Within HSE06+SOC, conduction-band electrons in IrSiTe [P21/c, monoclinic] is found to have a Seebeck coefficient at 300 K (doping 1e+18 per cm³) of -623 μV/K, a Seebeck coefficient at 300 K (doping 1e+19 per cm³) of -427 μV/K, a Seebeck coefficient at 300 K (doping 1e+20 per cm³) of -244 μV/K and a Seebeck coefficient at 300 K (doping 1e+21 per cm³) of -97 μV/K.